At the r²SCAN level, AlB2Mn2 MAB phase shows a longest distance from B to its first shell of neighbours of 1.741 Å. According to GGA-PBEsol, Mn3AlB4 (Pmmm) (-2% biaxial strain in the (001) plane) has a longest distance from B to its first shell of neighbours of 1.741 Å and a strain normal to the (001) plane of 1.548 %. According to r²SCAN, B4Cr3 (Immm, no. 71) (external pressure of 12 GPa) has a longest distance from B to its first shell of neighbours of 1.732 Å and a change in volume of -3.426 %. According to HSE06+D3, C6H6BIO2 (P-1, no. 2) (external pressure of 1 GPa) has a longest distance from B to its first shell of neighbours of 1.363 Å and a change in volume of -8.007 %. At the r²SCAN level, AlBPSb (Pm, no. 6) ((001) plane strained biaxially by -1%) shows a longest distance from B to its first shell of neighbours of 2.299 Å and a strain normal to the (001) plane of 0.545 %. According to r²SCAN, B4Ni2Ta (Immm, no. 71) has a longest distance from B to its first shell of neighbours of 1.841 Å. At the GGA-PBEsol level, B4Mn (Immm, no. 71) shows a longest distance from B to its first shell of neighbours of 2.174 Å. At the r²SCAN level, AsB7N3P3 (Imm2, no. 44) (+1.6% [001] uniaxial strain) shows a longest distance from B to its first shell of neighbours of 1.971 Å and a mean transverse strain of -0.301 %. According to GGA-PBEsol, BFe3 (Pnma, no. 62) (+1% [001] uniaxial strain) has a longest distance from B to its first shell of neighbours of 2.496 Å and a mean transverse strain of -0.316 %. At the GGA-PBEsol level, FeB-type BMn (+0.75% [010] uniaxial strain) shows a longest distance from B to its first shell of neighbours of 1.807 Å and a mean transverse strain of -0.202 %. At the r²SCAN level, B4Nb3 (Immm, no. 71) (+2.4% [100] uniaxial strain) shows a longest distance from B to its first shell of neighbours of 1.877 Å and a mean transverse strain of -0.490 %. At the r²SCAN level, B4CoCr6Fe (Amm2, no. 38) ((001) plane strained biaxially by -0.8%) shows a longest distance from B to its first shell of neighbours of 2.194 Å and a strain normal to the (001) plane of 0.537 %.